Simulation summary

- tetragonal chromium monoboride: r2SCAN shear strain corresponding to the ideal shear strength 20 %, ideal shear strength on the (001) plane along the a axis 37.4 GPa
- LiAu7Al2 in #139, (105) surface: r2SCAN vacuum work function 4.51 eV